Calculated properties

* ordered NbAs0.25P0.75 (#5), +0.75% (001) biaxial strain: HSE12s density of states within about 0.2 eV of the Fermi level 0.087 states/eV per atom, energy relative to the unstrained cell 2.595 meV/atom, mean in-plane stress, positive in tension 3.392 GPa
* Nb2Al3 (#83): optB88-vdW density of states within about 0.2 eV of the Fermi level 0.517 states/eV per atom
* NbMoW (Imma): DFT (LDA) density of states within about 0.2 eV of the Fermi level 1.214 states/eV per atom
* omega-phase Nb, ε_[1-100] = +1.5%, uniaxial: r²SCAN+rVV10 density of states within about 0.2 eV of the Fermi level 0.967 states/eV per atom, mean Fermi velocity 4.640 10⁵ m/s, energy relative to the unstrained cell 2.454 meV/atom, uniaxial stress, positive in tension 2.814 GPa
* NbZr2C (#63), +2% (010) biaxial strain: DFT-PBEsol density of states within about 0.2 eV of the Fermi level 0.932 states/eV per atom, energy relative to the unstrained cell 12.08 meV/atom, mean in-plane stress, positive in tension 5.570 GPa
* MoInZn2 (#123): mBEEF density of states within about 0.2 eV of the Fermi level 0.543 states/eV per atom
* Ge7C (#25): DFT (r2SCAN) density of states within about 0.2 eV of the Fermi level 0.048 states/eV per atom
* CoPdNi4 (Cmmm): WC density of states within about 0.2 eV of the Fermi level 1.418 states/eV per atom, spin polarisation near the Fermi level -79.26 %, largest spin moment on one atom 1.868 μB
* Ti2TaC2 (#15): r²SCAN+SOC density of states within about 0.2 eV of the Fermi level 0.430 states/eV per atom
* Nb3Al2 (#127): DFT (r2SCAN) density of states within about 0.2 eV of the Fermi level 0.371 states/eV per atom, shear modulus (Hill average) 104.1 GPa, Young's modulus (Hill average) 258.1 GPa, elastic constant C11 289.1 GPa, elastic constant C12 110.0 GPa, elastic constant C13 107.9 GPa
* Ag2ZnPbTe4 (I-42m), at 1 GPa: DFT (r2SCAN) density of states within about 0.2 eV of the Fermi level 0.286 states/eV per atom
* ZnGe (#36): hybrid DFT (HSE06) (remark: doubtful) density of states within about 0.2 eV of the Fermi level 0.263 states/eV per atom